At the r²SCAN+rVV10 on rescaled r²SCAN geometries level, argon interstitial migration in tetragonal Ti2N (space group P42/mnm, #136) (remark: not checked against measurements; in at least one functional the barrier is too small to resolve) shows a classical energy barrier to three-dimensional migration (no ZPE) of 2.62 eV and a 3D diffusion barrier with r2SCAN zero-point correction of 2.61 eV.

At the RPBE on rescaled r²SCAN geometries level, C migration by the interstitial mechanism in Ta (space group P42/mnm) (remark: the same calculation in r2SCAN missed its lab check on diffusivities) shows a classical energy barrier to three-dimensional migration (no ZPE) of 0.98 eV and a 3D diffusion barrier with r2SCAN zero-point correction of 0.96 eV.

At the r²SCAN level, fluorine interstitial migration in hexagonal Re (space group P63/mmc, #194) (remark: not checked against measurements; reaching this path from the most stable site may cost more) shows a classical energy barrier to three-dimensional migration (no ZPE) of 1.55 eV and a 3D migration energy barrier E_m with zero-point correction of 1.52 eV.

According to PBEsol on rescaled r²SCAN geometries, hydrogen interstitial migration in hexagonal Ti3SiC2 (space group P63/mmc, #194) (remark: not checked against measurements) has a classical energy barrier to three-dimensional migration (no ZPE) of 1.26 eV and a 3D diffusion barrier with r2SCAN zero-point correction of 1.42 eV.